DFT results

DFT-r2SCAN run on K atom inserted into amorphous MoN, inserted into the largest voids, then relaxed, average over sites (remark: this method missed its lab check; a learned potential made the glass; other atoms move most in some hops; the glass settled further at some sites; single hops understate the barrier to diffusion) finished: migration barrier of the lowest-energy single hop, relative to its starting site = 1.83 eV
RPBE on r2SCAN geometries run on Bi atom inserted into amorphous Ru50Ti50, inserted into the largest voids, then relaxed, average over sites (remark: the same calculation in r2SCAN missed its lab check; a learned potential made the glass; other atoms move most in some hops; single hops understate the barrier to diffusion) finished: migration barrier of the lowest-energy single hop, relative to its starting site = 0.74 eV
RPBE on r2SCAN geometries run on B atom inserted into amorphous NbN, inserted into the largest voids, then relaxed, average over sites (remark: the same calculation in r2SCAN missed its lab check; a learned potential made the glass; single hops understate the barrier to diffusion) finished: migration barrier of the lowest-energy single hop, relative to its starting site = 1.16 eV, E_sol at the saddle point of the easiest hop, referenced to bulk B = 1.57 eV